DFT results

vdW-DF gives CrNbCN (space group R3m, rhombohedral) an E_form of -0.65 eV per atom.

r2SCAN meta-GGA predicts that TaRuS4 (space group P21/c, monoclinic) (at 15 GPa) has an atomic volume of 15.5 Å³/atom.

DFT (PBEsol) gives K4AgAuSbAs (space group Cm, monoclinic) (-0.75% equibiaxial strain in (001)) an a of 7.820 Å, a cell length b of 10.11 Å, a c-axis lattice parameter of 6.206 Å, a crystallographic density Dx of 4.452 g/cm³, an avg. NN distance rNN of 2.968 Å and a shortest Ag–neighbor distance in the first coordination shell of 2.521 Å.

DFT (PBE) predicts that MnHfO3 (space group R-3, rhombohedral) has a magnetic moment of 0.00 μ_B/atom.

DFT (PBE) gives BaPbSn2O6 (space group Amm2, orthorhombic) (remark: without LO-TO splitting) a highest Γ-point phonon frequency of 651 1/cm.

PET-OMAD-S (machine-learned potential) gives β-Sn (space group I41/amd) (-1.6% uniaxial strain along [110]) a lowest optical phonon frequency at Γ (imaginary shown as negative) of 40.76 1/cm.

LDA (VWN) predicts that VHfS2Se2 (space group P-3m1) has a magnetic moment of 0.18 μ_B/atom.

vdW-DF-cx gives Cd4S2SeTe (space group Cm, monoclinic) (-2% equibiaxial strain in (001)) a calculated band gap of 0.26 eV.